DFT results

Calculations on Li<sub>3</sub>Ga<sub>3</sub>As<sub>4</sub>O<sub>12</sub> in P2<sub>1</sub>2<sub>1</sub>2 with DFT (r2SCAN) yield a B<sub>0</sub> of 48 GPa.
With hybrid DFT (HSE06), we obtain for Mg3ZnO4 in I-43m a calculated minimum vertical gap between the valence and conduction bands of 5.59 eV, a calculated density of 4.47 g/cm³ and a formation energy with respect to competing phases of 31 meV/atom.